Computed values

crystal & space group & system & functional & remark & result \\
\hline
AlGaIrCa & R3m, No. 160 & (11$\bar{2}$0)-oriented surface, 17.1 Å film & BEEF-vdW & - & electronic DOS in a window of about ±0.2 eV centered on the Fermi energy 0.543 states/eV per atom \\
LiCr$_{9}$Si$_{17}$ & C2, No. 5 & - & r²SCAN & - & highest spin magnetic moment among all atomic sites 0.711 μB \\
Ta$_{3}$B$_{2}$ & - & film with its surfaces parallel to the (101) planes, about 9 Å thick & HISS & - & computed bandgap 0.00 eV \\
AlFeRuTa & F$\bar{4}$3m, No. 216 & neutral Al$_{\mathrm{Fe}}$ defect, 32-atom cell, from the pure elements & PET-OMat-S (machine-learned potential) & - & ΔE$_{f}$ 1.12 eV \\
ZnCd$_{4}$S$_{4}$Te & R3m, No. 160 & (11$\bar{2}$0)-oriented surface, 8.3 Å film & HSE & - & computed E$_{g}$^dir 2.273 eV \\
Pt$_{5}$S$_{3}$Se$_{5}$Te$_{2}$ & P3m1, No. 156 & O$_{\mathrm{S}}$ defect (site 3 of 3), 1 in 9 & r²SCAN+D3(BJ) & - & substitution energy 0.83 eV \\
AgP$_{2}$VS$_{6}$ & - & neutral P$_{\mathrm{S}}$ defect (site 3 of 3) in a sheet, 20-atom cell & DFT-LDA & not the ground state; doubtful & electron work function 5.66 eV \\
Ga$_{4}$InAsSb$_{4}$ & Cm, No. 8 & neutral As$_{\mathrm{i}}$ defect, 30-atom cell, from the pure elements & PET-OMat-S (machine-learned potential) & - & ΔE$_{f}$ 2.11 eV \\